Calculated properties

Calculations on Gd4MgMnCr2O12 (space group P-1) with r2SCAN+U yield a formation energy of -3.14 eV per atom. Calculations on CoSn2O2F3 (space group Pc) with r2SCAN+U+rVV10 yield a formation energy of -2.00 eV per atom. Calculations on Sb2B3N3Te3 (space group P321) with diffusion Monte Carlo on cohesion (with LDA's fixed nodes) yield a DMC cohesive energy of 4.88 eV per atom. Calculations on Ru3O8 (space group Pmna) with PBEsol+DMFT at 600 K, paramagnetic yield a DFT+DMFT mass enhancement factor of 1.22, an electronic specific heat coefficient γ per formula unit from dynamical mean-field theory of 18.2 mJ/(mol K²), a largest instantaneous local magnetic moment along one axis from DMFT of 1.69 μ_B, a maximum persistent local magnetic moment along one axis in the paramagnetic state (DMFT) of 0.32 μ_B and a PM-state E_gap (DMFT) of 0.0 eV. Calculations on MgNiZrO5 (space group Cc) (without spin polarization) with r2SCAN+U yield a formation energy of -2.37 eV per atom. With r2SCAN, we obtain for Ca2La2O5 (space group C2/m) a formation energy of -3.41 eV per atom. Calculations on SrAgBi (space group Pnma) (start: HSE06) with G0W0 from HSE06 with spin-orbit coupling yield a G0W0 class margin of 0.56 eV, a signed inversion gap at the G0W0 level (negative when bands are inverted) of -0.56 eV and a lasting inversion energy E_inv at the G_0W_0 level of -0.56 eV. Calculations on CuZn3Ti4N8 (space group P1) (double counting: fixed, bands: pbesol, kelvin: 600) with PBEsol+DMFT at 600 K with a fixed double counting, paramagnetic yield a PM-state E_gap (DMFT) of 0.0 eV, a DFT+DMFT mass enhancement factor of 1.35, an electronic specific heat coefficient γ per formula unit from dynamical mean-field theory of 7.7 mJ/(mol K²), a maximum persistent local magnetic moment along one axis in the paramagnetic state (DMFT) of 0.22 μ_B and a largest instantaneous local magnetic moment along one axis from DMFT of 0.72 μ_B. Calculations on Mn2FeCuN (space group P4/mmm) with r2SCAN yield a ρ_calc of 6.92 g/cm^3, an energy relative to the most stable decomposition products of 102 meV/atom, an atomisation energy per atom of 4.17 eV per atom and a DOS at E_F of 0.46 per eV per atom. With r2SCAN+rVV10, we obtain for Al4As2Se3 (space group R-3m) a volume per atom of 22.3 Å3/atom. With r2SCAN, we obtain for Ba4MnFeNbSbO12 (space group P42mc) a total magnetic moment per atom of 0.00 Bohr magnetons per atom. Calculations on TaSn (space group I41/amd) with r2SCAN yield a total magnetic moment per atom of 0.00 Bohr magnetons per atom.